Calculated properties

PET-MAD, by classical dynamics at 300 K predicts that tetragonal Pt6AlGe (I-42m) (temperature: 1600) has an αL(300 K) from MD with a universal MLIP of 12.9 10⁻⁶/K.